Simulation summary

(cyclopentadienyl)trimethoxohafnium adsorbed on a full inhibitor layer of (dimethylamino)trimethylsilane (bound by SiMe3(NMe2) + H* → SiC3H9* + C2H7N; 2.5 per nm²) on amorphous HfO₂ with 6.7 OH per 100 Å² of surface (1.19 nm² periodic slab model) was studied in HSE06-D3(BJ)//r²SCAN+rVV10 (remark: not checked against measurements; one patch of a glass that a learned potential made), where its molecular adsorption energy (negative if bound) equals -0.99 eV.

H2 adsorbed on wurtzite CoO(0001) with 5.7 bridging OH per nm² (a model of cobalt's native oxide), carrying the product of RuCp2 → C10H9Ru* + H* (by C-H scission, and then H2O leaves to the gas, taking the surface's OH with it) (1.40 nm² periodic slab model) was studied in HSE06-D3(BJ)//r²SCAN+rVV10 (remark: not checked against measurements; the precursor's own reaction is doubtful), where its molecular adsorption energy (negative if bound) equals -0.13 eV.

The reaction Hf(NMe2)4 → C8H23HfN4* + H* (by C-H scission, on the surface's metal atoms; Hf(NMe2)4 = tetrakis(dimethylamido)hafnium) at a full inhibitor layer of 3-hexyne (bound by hexyne → C6H9* + ½ H2; 3.2 per nm²) on pristine cubic TaN(100), distorted (1.54 nm² periodic slab model) was studied in r²SCAN+rVV10 (remark: the ideal slab's distortion is peculiar to this cell), where its C–H distance of the forming or breaking bond in the activated complex equals 1.76 Å, its H–Ta distance of the forming or breaking bond in the activated complex equals 2.01 Å and its C–Ta distance of the forming or breaking bond in the activated complex equals 4.58 Å.

Within transition-state theory on r²SCAN+rVV10, tetrakis(dimethylamido)hafnium adsorbed on a full inhibitor layer of aniline (bound by aniline → C6H6N* + ½ H2; 2.7 per nm²), less one molecule per cell, on bare W(110) (1.48 nm² cell, gas at 10 Pa) (remark: not checked against measurements; with estimated vibrations) is found to have a log10 of the equilibrium fractional coverage by the intact molecule at 250 °C, ignoring reactions of -5.7.